Calculated properties

| Formula | Space group | System | Functional | Remark | Result |
|---|---|---|---|---|---|
| As-doped 3C-SiC (F-43m) with 3.12% of the C sites substituted (1.5×10²¹ cm⁻³) | - | periodic array of neutral dopants, at the undoped r2SCAN lattice, no spin-orbit coupling | HSE06 on r2SCAN geometries | not checked against measurements | Fermi level position above the CBM (pristine host, same electron density, compensating jellium) 0.668 eV |
| Ti(C5Me5)(OMe)3 adsorbed on bare C54-TiSi2(001) | - | coverage 0.64 per nm², intact | r2SCAN+rVV10 | partly dissociated, with a bond stretched by over 18%; the thin slab distorts; the surface is metastable, as it has a lower form | surface deformation energy 0.43 eV; adsorbate distortion energy 3.19 eV; interaction energy between the deformed adsorbate and the deformed surface -6.95 eV; non-local dispersion part of the adsorption energy -1.10 eV |
| monoclinic HfO2 | P21/c | interstitial H next to interstitial N, charge 0, C1 symmetry, local vibrational mode: the highest of 4, mainly a stretch of N-H | RPBE at r2SCAN's lattice | - | mode frequency (harmonic) 3340 cm⁻¹ |
| the aqueous cleavage of the Si-O bond of SiF3-OSi(OH)3 (a cluster model of SiO2) by HF2⁻ with NH4⁺ | - | 3 further explicit waters, etchant at 1 mol/L, its parts already together, associative path | r2SCAN-D4/SMD//B3LYP-D4 | this method missed its lab check; in ωB97M-V/SMD it lies below a neighboring minimum, so is no barrier from that side | Gibbs free energy of TS3 (H transfer) relative to the separated reactants at 25 °C -39.2 kJ mol⁻¹ |